Task: estimate the PBEsol result for K2AlGaTe4 (space group I-42m).
Answer: Debye temperature Θ$_{D}$ from the average sound velocity 178.0 K

Q: What does PBEsol give for ZnSiN2 (space group R3m)?
A: The Debye temperature Θ$_{D}$ from the average sound velocity is 666.7 K.

Task: estimate the PET-MAD-S 1.6 (machine-learned potential) result for Al2GaInSb4 (space group Amm2).
Answer: Debye temperature Θ$_{D}$ from the average sound velocity 234.8 K

Q: What does BLYP give for La$_{3}$In$_{2}$ (space group Immm, No. 71) (remark: doubtful: it relaxed to a cell whose proportions differ from the given one's by over 8%)?
A: The Debye temperature Θ$_{D}$ from the average sound velocity is 160.7 K.

Q: What does MACE-MPA-0 (machine-learned potential) give for MnFe$_{2}$In$_{3}$ (space group Cmmm, No. 65)?
A: The Debye temperature Θ$_{D}$ from the average sound velocity is 279.1 K.

Task: estimate the PBEsol result for LiCd$_{2}$AlS$_{4}$ (space group I$\bar{4}$2m, No. 121).
Answer: Debye temperature Θ$_{D}$ from the average sound velocity 273.2 K

Q: What does HSE06 give for TiGaAl$_{2}$ (space group I4/mmm, No. 139)?
A: The Debye temperature Θ$_{D}$ from the average sound velocity is 589.3 K.

Q: What does SOGGA give for Hg$_{2}$Be$_{4}$S$_{3}$Se$_{3}$ (space group P3m1, No. 156)?
A: The Debye temperature Θ$_{D}$ from the average sound velocity is 309.5 K.

Q: What does rev-vdW-DF2 give for KTlPb$_{2}$Br$_{6}$ (space group R3, No. 146)?
A: The Debye temperature Θ$_{D}$ from the average sound velocity is 82.75 K.

Q: What does r2SCAN give for TiRhAl$_{2}$ (space group P$\bar{6}$m2, No. 187)?
A: The Debye temperature Θ$_{D}$ from the average sound velocity is 500.3 K.

Task: estimate the PBEsol result for Sc$_{3}$AsS$_{2}$ (space group Immm, No. 71).
Answer: Debye temperature Θ$_{D}$ from the average sound velocity 482.7 K

Task: estimate the HSE03+SOC result for NaBiZr$_{2}$O$_{6}$ (space group R3, No. 146).
Answer: Debye temperature Θ$_{D}$ from the average sound velocity 441.9 K

Task: estimate the PBEsol result for ordered BeS$_{0.5}$Se$_{0.5}$ (space group I$\bar{4}$2d, No. 122).
Answer: Debye temperature Θ$_{D}$ from the average sound velocity 545.9 K

Task: estimate the PBEsol result for ZnHfN$_{2}$ (space group I4$_{1}$/amd, No. 141).
Answer: Debye temperature Θ$_{D}$ from the average sound velocity 465.6 K

Task: estimate the PET-OMat-S (machine-learned potential) result for Hg$_{4}$RhNi (space group I4/mmm, No. 139).
Answer: Debye temperature Θ$_{D}$ from the average sound velocity 203.6 K

Task: estimate the EAM (force field) result for Ti3MoCuNi (space group I4/mmm).
Answer: Debye temperature Θ$_{D}$ from the average sound velocity 387.4 K

Q: What does PBEsol give for Nb$_{4}$CN$_{3}$ (space group Cmm2, No. 35)?
A: The Debye temperature Θ$_{D}$ from the average sound velocity is 739.5 K.

Task: estimate the PBEsol+D3(BJ) result for CsCdP (space group P6$_{3}$/mmc, No. 194).
Answer: Debye temperature Θ$_{D}$ from the average sound velocity 224.0 K

Task: estimate the PBEsol result for Ba$_{2}$CdSb$_{2}$ (space group Cmc2$_{1}$, No. 36).
Answer: Debye temperature Θ$_{D}$ from the average sound velocity 175.8 K

Task: estimate the HSE06 result for TaNi5 (space group Cmmm).
Answer: Debye temperature Θ$_{D}$ from the average sound velocity 416.1 K

Task: estimate the PBEsol result for Sr$_{2}$InTaO$_{6}$ (space group C2/m, No. 12).
Answer: Debye temperature Θ$_{D}$ from the average sound velocity 437.2 K

Q: What does r2SCAN give for MgHf$_{2}$Sn (space group P4/mmm, No. 123)?
A: The Debye temperature Θ$_{D}$ from the average sound velocity is 284.8 K.

Task: estimate the PBEsol result for BaSeI (space group Immm).
Answer: Debye temperature Θ$_{D}$ from the average sound velocity 118.6 K

Q: What does SevenNet-0 (machine-learned potential) give for Ba2Ag6SnPb (space group Amm2)?
A: The Debye temperature Θ$_{D}$ from the average sound velocity is 135.8 K.

Task: estimate the rigid-ion Morse (force field) result for BaMg3O4 (space group Pm-3m).
Answer: Debye temperature Θ$_{D}$ from the average sound velocity 497.4 K

Task: estimate the HSE06 result for Ti2TaSn (space group P4/mmm).
Answer: Debye temperature Θ$_{D}$ from the average sound velocity 342.6 K

Q: What does MACE-MPA-0+D3(BJ) (machine-learned potential) give for Ag2N2C2SO (space group Pm) (remark: doubtful: it relaxed to a cell whose proportions differ from the given one's by over 8%)?
A: The Debye temperature Θ$_{D}$ from the average sound velocity is 153.0 K.

Q: What does vdW-DF2 give for Al$_{2}$NP (space group P3m1, No. 156)?
A: The Debye temperature Θ$_{D}$ from the average sound velocity is 652.6 K.

Task: estimate the BEEF-vdW result for PbGeO4 (space group P21/c).
Answer: Debye temperature Θ$_{D}$ from the average sound velocity 419.8 K

Q: What does PBEsol give for RuPt (space group P4/nmm, No. 129)?
A: The Debye temperature Θ$_{D}$ from the average sound velocity is 409.1 K.

Q: What does PBEsol give for BaPtSn$_{2}$ (space group R$\bar{3}$m, No. 166)?
A: The Debye temperature Θ$_{D}$ from the average sound velocity is 201.1 K.

Task: estimate the PBEsol result for Ga5Al2PAs6 (space group R3m).
Answer: Debye temperature Θ$_{D}$ from the average sound velocity 356.1 K and directional harmonic mean hole mass ⟨1/m$_{h}$*⟩⁻¹ 0.134 m0